crystal	system	method	remark	log10 of the bimolecular rate constant in cm³/(molecule·s) at 100 °C (high-pressure limit)	log10 of the bimolecular rate constant in cm³/(molecule·s) at 200 °C (high-pressure limit)	log10 of the bimolecular rate constant in cm³/(molecule·s) at 300 °C (high-pressure limit)	log10 of the bimolecular rate constant in cm³/(molecule·s) at 400 °C (high-pressure limit)
gas-phase reaction SiCl(CH3)3 + Si(NH2)(OSiH3)3 → Si(CH3)3(NHSi(OSiH3)3) + HCl	second reactant: a molecular model of an amino group on oxide; surface modeled: silicon oxynitride	transition-state theory with Eckart tunneling on PBE0-D3(BJ)//ωB97X-D3(BJ)	not checked against measurements	-28.8	-26.5	-24.9	-23.8